DFT results

According to DFT-r2SCAN, LaPdCuSn2 [Cmme] has a lattice constant a of 6.378 Å, a cell parameter along the b axis of 6.402 Å and a lattice parameter c of 10.85 Å. At the DFT-HSE06 level, Ti3Ni3GeSi2 [P-62m] (remark: doubtful: it includes the strain energy of another functional's geometry) shows a formation enthalpy of -0.79 eV per atom. At the DFT-PBEsol level, CsNaCuP [P21/m] shows a lattice constant a of 6.355 Å, a cell parameter along the b axis of 5.254 Å, a lattice parameter c of 6.689 Å, a density of 3.773 g/cc, a ⟨dNN⟩ of 2.728 Å and a β (conventional cell) of 99.25 deg. According to DFT-HSE06, Sc3Si [Pnma] (remark: doubtful: it includes the strain energy of another functional's geometry) has a formation enthalpy of -0.53 eV per atom. According to DFT-PBEsol, a scandium-for-mercury substitution in zinc-blende HgSe [F-43m] (1/16 substitution) (remark: doubtful: it includes the strain energy of another functional's geometry) has an energy of substitution of -2.41 eV. At the DFT-HSE06 level, a (001) film of ScGe (about 10 Å thick, with Lu for the outermost Sc) shows a N(E) within ~0.2 eV of EF of 0.553 states/eV per atom. At the DFT-PBEsol level, the (001) Pt5Ni7 surface [C2/m] (5.5 Å thick) shows a ⟨dNN⟩ of 2.519 Å, a slab thickness between the outermost nuclei of 3.807 Å and a min. internuclear distance of 2.462 Å. According to DFT-r2SCAN, Fe2PtCo6 [C2/m] has a net magnetic moment μ of 1.90 Bohr magnetons per atom. According to r²SCAN+rVV10, a sodium-for-molybdenum substitution in wolframite-type MgMoO4 (1/4 substitution) has a total spin magnetic moment of the cell of 3 μB and a largest atomic spin magnetic moment of 0.822 μB. At the DFT-r2SCAN level, Sn3Si13 [Cm] shows a calculated ε(lowest unoccupied) − ε(highest occupied) of 0.066 eV. According to DFT (LDA), a neutral vacancy on the zirconium sublattice (20-fold site) in ZrCuAl2 [C2/m] (36-site supercell, all Δμ = 0 relative to the elemental phases) (remark: doubtful: it includes the strain energy of another functional's geometry) has a formation energy of 3.58 eV. At the DFT-PBEsol level, a neutral S vacancy (4-fold site) in MnCr2S4 [P-1] (28-atom cell) shows a mean outward relaxation of the nearest neighbours around the defect of 0.131 Å and a largest displacement of a host atom of 0.191 Å. At the HISS level, AgCu2Ga2 [P4/mbm] shows a N(E) within ~0.4 eV of EF of 0.152 states/eV per atom. At the DFT-HSE06 level, SiGe [P-4m2] shows a calculated widest DOS gap near the Fermi level EF of 0.994 eV and a calculated ε(lowest unoccupied) − ε(highest occupied) of 0.994 eV. Measurements on Si0.5Ge0.5 (alloy, amorphous) find an optical gap of 1.43 eV (film, hydrogenated a-Si,Ge:H, about 50 at.% Ge, magnetron sputtered, Tauc plot). According to DFT-PBEsol, a neutral vacancy on the antimony sublattice (site 2 of 2) in Ca8Sb5Te [I-4] (28-atom supercell) (remark: doubtful: the average over energy may be far from the value at the Fermi level itself, and can even change the other way) has a N(E) within ~0.4 eV of EF of 0.111 states/eV per atom. According to PBEsol+DMFT, Fe2Co3PtNi2 [Cmmm] has a largest persistent d-electron local moment in the paramagnet of 2.469 μB and a largest instantaneous d-electron local moment of 2.731 μB. According to DFT-PBEsol, La6MnRu11Sb12 [Cmm2] has a N(E) within ~0.4 eV of EF of 0.673 states/eV per atom, a spin polarization around the Fermi energy of -9.41 % and a largest atomic spin magnetic moment of 2.624 μB. According to DFT (LDA), a carbon-for-boron substitution in NpB12 [Fm-3m] (8.33% C substitution) has a N(E) within ~0.4 eV of EF of 0.396 states/eV per atom, a spin polarization around the Fermi energy of 34.47 %, a total spin magnetic moment of the cell of 1.486 μB and a largest atomic spin magnetic moment of 1.502 μB. At the MACE-MPA-0 (machine-learned potential) level, a neutral vacancy on the selenium sublattice in Sn2Ge2SeTe3 [R3m] (32-site supercell, all Δμ = 0 relative to the elemental phases) shows a formation energy of 1.63 eV. According to DFT-PBEsol, a neutral titanium antisite on the platinum site in TiTcPtAl [F-43m] (32-site supercell, all Δμ = 0 relative to the elemental phases) has a formation energy of 2.02 eV. According to B3LYP, CdSn5S6 [C2/m] has a calculated energy band gap of 1.14 eV. According to DFT (LDA), LiO8 [P-1] (remark: doubtful: a missing or small moment may come from starting with too little spin, or none) has a N(E) within ~0.4 eV of EF of 0.325 states/eV per atom. At the DFT-HSE06 level, a neutral tellurium antisite on the cadmium site (site 4 of 4) in MgCd4Se2Te3 [Cm] (30-atom supercell) shows a mean outward relaxation of the nearest neighbours around the defect of 0.164 Å and a largest displacement of a host atom of 0.306 Å. According to DFT-r2SCAN, the (11-20) CaAuP surface [P63/mmc] (8.5 Å thick) has a CBM depth below vacuum of 3.16 eV.